Calculated properties

Q: What does r2SCAN with spin–orbit coupling give for the calcium lanthanum silver selenide CaLaAgSe3 in P21/m, No. 11?
A: The SOC-corrected r2SCAN band gap is 1.17 eV.

Task: estimate the r2SCAN with spin–orbit coupling result for C12H15Cl3 in P-1, No. 2.
Answer: SOC-corrected r2SCAN band gap 3.60 eV